Simulation summary

Crystal  Space group  Theory  B_0 [GPa]  experiment
trigonal NiCdF6  P312, #149  r2SCAN+U  63  -
tetragonal Ni4Ho3CaB16  I-4m2, #119  PBEsol  194  -
Na2(NO3)Cl  P2/c  r2SCAN+rVV10  29  -
monoclinic RbHClF  Cm, #8  r2SCAN  13  -
EuTiN2  R-3m  r2SCAN  192  -
triclinic LiCu5BeBF16  P1, #1  r2SCAN+rVV10  59  -
cubic AlRe2Ti  Fm-3m, #225  r2SCAN  237  -
cubic Cu2O  Pn-3m, #224  r2SCAN  127  bulk modulus 111.96 GPa (Cu2O type, adiabatic, Hill average from single-crystal elastic constants, ultrasonic pulse)